According to r2SCAN ΔSCF on r2SCAN+rVV10 geometries, a Mg atom (in C5H5Mg; bonded to 5 C, and to 3 O of the surface) of the adsorbed product of the step O-H* + MgCp2 → O-Mg(C5H5)* + CpH on hydroxylated monoclinic HfO2(001), with 7.6 bridging OH per nm² (coverage 0.95 per nm²) (remark: its lab check passed, but had no case like this; its calibration, in a metal, may not carry over; the product may have lower forms) has an E$_{B}$(Mg 2p3/2) (adsorbate-free surface E$_{vac}$ = 0, calibrated to one experimental line) of 54.97 eV.
At the rev-vdW-DF2 on r2SCAN+rVV10 geometries level, one Zr atom on free-standing monolayer 1T-TiS2 with two S vacancies, one in each face and as close as they can be (remark: the same calculation in r2SCAN+rVV10 missed its lab check; the empty opening is metastable) shows an energy of the transition state for crossing the sheet, with the free atom as zero of -5.85 eV and an energy of the penetration transition state referenced to the adatom on the pristine sheet of 1.05 eV.
According to ωB97M-V//r2SCAN+rVV10, the reaction Y(acac)* + 2 F* → YF2(acac)(g) at the added Y atom (originally bonded to 6 F) on YF$_{3}$(010) plus one YF$_{3}$ unit (1.66 nm² surface cell) (remark: not checked against measurements) has an etch product desorption energy of 3.08 eV.
According to rev-vdW-DF2, PtI adsorbed on the Pt(111) surface has a minimum Pt(ads)-Pt(surf) bond distance of 2.57 Å, a shortest interfacial I–Pt bond, adsorbate I to surface Pt of 2.68 Å and a Pt–I bond length in the adsorbate of 2.59 Å.